First-principles data

InGaS2 (I4/mcm) was studied in PBEsol, where its elastic constant C33 equals 110.6 GPa, its elastic constant C44 equals 23.74 GPa, its Hill-averaged Poisson ratio equals 0.232, its polycrystalline longitudinal elastic wave velocity vl equals 3.963 km s⁻¹, its aggregate shear-wave velocity VS equals 2.343 km s⁻¹ and its Debye temperature ΘD from the average sound velocity equals 274.8 K.
Within LDA, Mg2PbSe4 (I-42m) is found to have an elastic constant C33 of 50.41 GPa, an elastic constant C44 of 21.20 GPa, a Hill-averaged Poisson ratio of 0.291, a polycrystalline longitudinal elastic wave velocity vl of 2.886 km s⁻¹, an aggregate shear-wave velocity VS of 1.567 km s⁻¹ and a Debye temperature ΘD from the average sound velocity of 173.6 K.
Within PBEsol, RbKPtF6 (P312) is found to have an elastic constant C33 of 15.86 GPa, an elastic constant C44 of 7.88 GPa, a Hill-averaged Poisson ratio of 0.323, a polycrystalline longitudinal elastic wave velocity vl of 2.582 km s⁻¹, an aggregate shear-wave velocity VS of 1.319 km s⁻¹ and a Debye temperature ΘD from the average sound velocity of 161.2 K.
Ti4Al3 (P6/mmm) was studied in LDA, where its elastic constant C33 equals 257.0 GPa, its elastic constant C44 equals 97.09 GPa, its Hill-averaged Poisson ratio equals 0.187, its polycrystalline longitudinal elastic wave velocity vl equals 7.988 km s⁻¹, its aggregate shear-wave velocity VS equals 4.956 km s⁻¹ and its Debye temperature ΘD from the average sound velocity equals 655.4 K.
VMo5Al2 (P-4m2) was studied in PBEsol, where its elastic constant C33 equals 434.1 GPa, its elastic constant C44 equals 111.7 GPa, its Hill-averaged Poisson ratio equals 0.267, its polycrystalline longitudinal elastic wave velocity vl equals 6.951 km s⁻¹, its aggregate shear-wave velocity VS equals 3.919 km s⁻¹ and its Debye temperature ΘD from the average sound velocity equals 530.5 K.
Within PBEsol, Mg5ZnTe3Se3 (R3) is found to have an elastic constant C33 of 63.53 GPa, an elastic constant C44 of 12.28 GPa, a frequency of the highest optical mode at Γ in the computed cell of 290.6 cm⁻¹, a Hill-averaged Poisson ratio of 0.354, a polycrystalline longitudinal elastic wave velocity vl of 3.975 km s⁻¹ and an aggregate shear-wave velocity VS of 1.891 km s⁻¹.
Within CAM-B3LYP, LaGe2NbO8 (I-4) is found to have an elastic constant C33 of 234.0 GPa, an elastic constant C44 of 36.37 GPa, a Hill-averaged Poisson ratio of 0.355, a polycrystalline longitudinal elastic wave velocity vl of 6.749 km s⁻¹, an aggregate shear-wave velocity VS of 3.203 km s⁻¹ and a Debye temperature ΘD from the average sound velocity of 477.8 K.
Tl2PBi (I-42d) was studied in PBEsol, where its elastic constant C33 equals 51.85 GPa, its elastic constant C44 equals 18.56 GPa, its Hill-averaged Poisson ratio equals 0.346, its polycrystalline longitudinal elastic wave velocity vl equals 2.686 km s⁻¹, its aggregate shear-wave velocity VS equals 1.303 km s⁻¹ and its Debye temperature ΘD from the average sound velocity equals 135.8 K.
Within PBEsol, TaNbN2 (P-6) is found to have an elastic constant C33 of 685.2 GPa, an elastic constant C44 of 194.8 GPa, a Hill-averaged Poisson ratio of 0.256, a polycrystalline longitudinal elastic wave velocity vl of 7.140 km s⁻¹, an aggregate shear-wave velocity VS of 4.089 km s⁻¹ and a Debye temperature ΘD from the average sound velocity of 604.1 K.
Within PBEsol, Cs2Na2OAt2 (I4/mmm) is found to have an elastic constant C33 of 19.02 GPa, an elastic constant C44 of 1.11 GPa and a Hill-averaged Poisson ratio of 0.331.
TaWSe2Te2 (P-6m2) was studied in optB88-vdW, where its elastic constant C33 equals 48.19 GPa, its elastic constant C44 equals 10.85 GPa and its Hill-averaged Poisson ratio equals 0.286.
RuTi (R-3m) was studied in PBEsol, where its elastic constant C33 equals 357.5 GPa, its elastic constant C44 equals 137.7 GPa, its frequency of the highest optical mode at Γ in the computed cell equals 281.2 cm⁻¹, its Hill-averaged Poisson ratio equals 0.288, its polycrystalline longitudinal elastic wave velocity vl equals 6.655 km s⁻¹ and its aggregate shear-wave velocity VS equals 3.628 km s⁻¹.
Within r2SCAN, CaB2C2 (I4/mcm) is found to have an elastic constant C33 of 151.8 GPa, an elastic constant C44 of 60.10 GPa, a Hill-averaged Poisson ratio of 0.209, a polycrystalline longitudinal elastic wave velocity vl of 10.20 km s⁻¹, an aggregate shear-wave velocity VS of 6.185 km s⁻¹ and a Debye temperature ΘD from the average sound velocity of 926.1 K.
Y3PdIn2Al3 (P-62m) was studied in PBEsol, where its elastic constant C33 equals 147.0 GPa, its elastic constant C44 equals 78.67 GPa, its Hill-averaged Poisson ratio equals 0.228, its polycrystalline longitudinal elastic wave velocity vl equals 5.228 km s⁻¹, its aggregate shear-wave velocity VS equals 3.105 km s⁻¹ and its Debye temperature ΘD from the average sound velocity equals 369.0 K.
Within PBEsol, Cd2HfZn3 (P4/mmm) is found to have an elastic constant C33 of 102.8 GPa, an elastic constant C44 of 54.72 GPa, a Hill-averaged Poisson ratio of 0.327, a polycrystalline longitudinal elastic wave velocity vl of 3.732 km s⁻¹, an aggregate shear-wave velocity VS of 1.894 km s⁻¹ and a Debye temperature ΘD from the average sound velocity of 244.6 K.
Within PBEsol, Ta4GaSi (I422) is found to have an elastic constant C33 of 353.7 GPa, an elastic constant C44 of 153.4 GPa, an unscreened plasma energy averaged over polarisation directions of 3.704 eV, an in-plane Drude plasma frequency of 2.827 eV, a Drude plasma frequency for light polarized along c of 5.017 eV and a direction-averaged ρλ of 14.94 10⁻¹⁶ Ω m².